DFT results

MgO (Fm-3m), Os on Mg's site, charge +3, spin 3/2, about Oh symmetry by r²SCAN on HSE06 geometries → integrated spin density summed over all Mg sites 0.04 electrons, integrated spin density summed over all O sites 0.99 electrons, integrated spin density summed over all Os sites 1.97 electrons
diamond cubic Si (Fd-3m), Ge on Si's site next to Se on Si's site, charge +1, spin 1/2, about C3v symmetry, nucleus: Si with 3 Si at 2.34 to 2.35 Å and 1 Se at 2.51 Å, 4.21 Å from the atom with the most spin, mean of 3 alike by HSE06 (remark: probably depends on the cell's size) → Voronoi atomic spin population ρ 0.102 electrons, atomic s spin population ρs (PAW sphere) 0.003 electrons, PAW-sphere p spin population of the atom 0.035 electrons
bare TiN film surface, (100) orientation, reaction SiH3* → SiH2* + H* (further dissociation; following SiH3(NiPr2) → SiH3* + NiPr2*; the grafted Si is bonded to no atom of the surface), periodic surface cell, 1.16 nm² by transition-state theory on r²SCAN+rVV10 (remark: not checked against measurements) → log₁₀ of the first-order rate constant for barrier crossing at 100 °C, in s⁻¹ 0.7, log₁₀ of the first-order rate constant for barrier crossing at 200 °C, in s⁻¹ 3.2, log₁₀ of the first-order rate constant for barrier crossing at 300 °C, in s⁻¹ 4.8, log₁₀ of the first-order rate constant for barrier crossing at 400 °C, in s⁻¹ 5.9
a-InGaZnO4 (cooling rate 3 K/ps), O atom (bonded to 1 In, 2 Ga and 1 Zn at 1.89 to 2.17 Å), non-defective cell, melt-quench realization 6 by LAK on r²SCAN geometries (remark: such values missed their lab check; a learned potential made the glass) → ¹⁷O NMR quadrupolar coupling parameter C_Q 2.79 MHz
ZrO2(-111) (monoclinic, clean surface), C atom (bonded to 2 H, C and Al, and to Zr of the surface) of intact adsorbed AlEt3, areal coverage of 0.75 per square nanometer by r²SCAN on r²SCAN+rVV10 geometries → C Bader charge (ground state) -0.68 e, final-state partial charge on C from Bader analysis, including the charge of the core hole -1.33 e, number of electrons gained by the adsorbate on core-hole formation from Bader analysis, which overestimates the charge transfer 0.18
lone Ag ad-atom on W(211) by transition-state theory on r²SCAN+rVV10 with PBEsol's prefactor (remark: this method missed its lab check on barriers; the program warned about an electronic state; the slab's magnetism may be an artefact) → adatom hop rate per path along the second-easiest diffusion direction at 25 °C 2.2 s⁻¹, adatom hop rate per path along the second-easiest diffusion direction at 100 °C 520 s⁻¹, adatom hop rate per path along the second-easiest diffusion direction at 250 °C 260000 s⁻¹, adatom hop rate per path along the second-easiest diffusion direction at 400 °C 8e+06 s⁻¹
isolated Ni_ad on Au(111) (biaxial tension, ε = 1.5%) by transition-state theory on r²SCAN+rVV10 (remark: not checked against measurements; only a scale, as the barrier is under 3 kT) → rate constant k_hop(250 °C) per path, easiest direction 4.3e+11 s⁻¹, rate constant k_hop(400 °C) per path, easiest direction 6.9e+11 s⁻¹
step Ti(CH3C(CH3)O)* → Ti* + CH3C(CH3)O* on the Si/Ti-terminated Ti5Si3(0001) surface by RPBE//rev-vdW-DF2 (remark: this method puts whole depositions too far uphill; the program warned about an electronic state) → surface reaction energy ΔE, each adsorbate in its own cell -0.08 eV